Computed values

* Na2FeAlO4 (space group P41, #76): r²SCANh energy of formation -2.33 eV per atom